## Pb2CdO2ICl in Cm
r²SCAN+rVV10 results
enthalpy of formation: -1.32 eV/atom